{"compound": "bare Ru(0001)", "system": "Br atom (bonded to 3 Ru of the surface; one of 2 alike) of reacted Br2 (split into 2 × Br (on Ru)), coverage 0.99 per nm²", "method": "r2SCAN+rVV10", "remark": "other products may be lower", "shortest adsorbate–surface Br–Ru distance [Å]": 2.59, "distance from Br to the farthest surface Ru atom bonded to it [Å]": 2.60, "height z (z = 0 at the top heavy atom of the adsorbate-free surface) [Å]": 2.1}